Calculated properties

ZnO (wurtzite), Na content 8.33% and Y content 8.33% of cation sites, stress-free, one quasi-random Zn40Na4Y4O48 cell, uniform polarization reversal through the layered hexagonal structure; HSE06 on r2SCAN+rVV10 geometries (remark: not checked against measurements); polarization switching barrier 81.0 meV per formula unit
polar orthorhombic (Pca21) Hf0.5Zr0.5O2 with Sc on 12.5% of the cation sites and compensating vacancies on 3.12% of the O sites, (111) film at +2% biaxial strain, one quasi-random Hf14Zr14Sc4O62 cell, uniform polarization reversal through the tetragonal structure; HSE06 on r2SCAN+rVV10 geometries (remark: not checked against measurements; the polar phase is strongly distorted); polarization switching barrier 14.5 meV per formula unit